Y₂ScAl₂InN₆ (C2/m, No. 12) was studied in vdW-DF-C09 (remark: doubtful: it includes the strain energy of another functional's geometry), where its energy of mixing ΔE_mix (reference states: Y₂Sc₃InN₆ and Y₂Al₃InN₆, both in space group C2/m) equals 49.30 meV atom⁻¹.
Within vdW-DF-C09, Y₂Sc₂AlInN₆ (Cm, No. 8) (remark: doubtful: it includes the strain energy of another functional's geometry) is found to have an energy of mixing ΔE_mix (reference states: Y₂Sc₃InN₆ and Y₂Al₃InN₆, both in space group C2/m) of 36.29 meV atom⁻¹.